[BEEF-vdW] Ca3S4Sr (P4/mmm), +1.5% [110] uniaxial strain: strain energy per atom = 1.638 meV per atom, uniaxial stress (tension positive) = 1.454 GPa
[r2SCAN] CdMg3S2Te3Zn (Cm), biaxially strained by -0.8% in the (001) plane: strain energy per atom = 0.699 meV per atom, avg. in-plane stress (+ = tension) = -0.495 GPa
[PET-OMat-S (machine-learned potential)] RuTa5 (C2/m), +3% axial strain along [010] at fixed cross-section: strain energy per atom = 14.20 meV per atom, uniaxial stress (tension positive) = 8.478 GPa
[PBEsol] Li2CdSiSe4 (I-4), -0.8% uniaxial strain along [100]: strain energy per atom = 0.128 meV per atom, uniaxial stress (tension positive) = -0.213 GPa
[PBEsol] CaO6V2 (C2/m), biaxially strained by -4.5% in the (001) plane (remark: doubtful: two programs disagree under PBEsol): strain energy per atom = 13.71 meV per atom, avg. in-plane stress (+ = tension) = -3.185 GPa
[PET-OMat-S (machine-learned potential)] Al4As2PSb (I-42m), +1% [100] uniaxial strain: strain energy per atom = 0.544 meV per atom, uniaxial stress (tension positive) = 0.709 GPa
[rVV10] In2S4Te (C2/m), biaxially strained by -0.75% in the (001) plane: strain energy per atom = 0.439 meV per atom, avg. in-plane stress (+ = tension) = -0.355 GPa
[PBEsol] Bi2Na2O2SSe (P4mm), -0.75% [001] uniaxial strain: strain energy per atom = 0.236 meV per atom, uniaxial stress (tension positive) = -0.533 GPa